{"formula": "L12 PdAu3", "sg": "Pm-3m, #221", "xc": "PBEsol", "volume [Å³/atom]": 16.3}
{"formula": "monoclinic Li5 Nb1 O5", "sg": "C2/m, #12", "xc": "PBEsol", "lowest optical phonon at the zone centre (negative if imaginary) [cm⁻¹]": 25.68}